DFT results

[r2SCAN with a full core hole] amorphous multicomponent oxide with In, Ga and Zn cations in a mole ratio of 1:1:2, O atom (neighbours Zn at 1.90 Å (which has 4 O), Zn at 1.93 Å (4 O), In at 2.14 Å (5 O)), defect-free quenched configuration #5, spectral broadening 1 eV, measured ZnO peak used as the energy calibration standard (remark: such values missed their lab check; a learned potential made the glass): onset of the O K-edge absorption (where the cross-section reaches 0.25 Mb) = 531.20 eV, centroid of the O K-edge absorption (over 528 to 548 eV) = 538.22 eV, peak energy of the O K-edge absorption (1st of 3 peaks) = 534.3 eV, peak energy of the O K-edge absorption (2nd of 3 peaks) = 537.0 eV, peak energy of the O K-edge absorption (3rd of 3 peaks) = 543.8 eV
[HISS] cubic aluminium arsenide, aluminum-on-arsenic antisite (Al_As), spin-polarized, total moment 2 μB at charge state +2 and 3 μB at charge state +1 (remark: one charge is never the lowest (negative U); such values missed their lab check): relaxation energy (charge +2, from the geometry of charge +1) = 0.47 eV, Huang Rhys factor (charge +2, from the geometry of charge +1) = 27, effective phonon energy (charge +2, along the +2/+1 configuration coordinate) = 17 meV, relaxation energy (charge +1, from the geometry of charge +2) = 1.00 eV, Huang Rhys factor (charge +1, from the geometry of charge +2) = 29, effective phonon energy (charge +1, along the +2/+1 configuration coordinate) = 34 meV
[DD-RSH-CAM] bromellite (beryllium monoxide), argon in an interstitial position (Ar_i) (remark: the carriers may be the host's own; a lower state may be missing; the host's gap may be too wide; the guest may have taken a host atom's site; this method missed its lab check): transition level above valence band (+2/0) = 4.82 eV, transition level below conduction band (+2/0) = 6.84 eV
[r2SCAN molecular dynamics] initially bare Si(100), with buckled dimers (p(2×2)), after adding 13.5 F per nm², one impact of a neutral 25 eV He atom, incident along the normal, on a line that passes 0.72 Å from F 1.0 Å above the top and 1.81 Å from Si 0.2 Å below the top, slab at 0 K, at the moment of the greatest force on the projectile (remark: one trajectory, not a mean): force on the projectile = 43.0 eV/Å, distance from the projectile to the nearest F atom = 0.96 Å, depth of the projectile (below the host's highest atom, negative above it) = 0.34 Å, kinetic energy of the projectile = 4.82 eV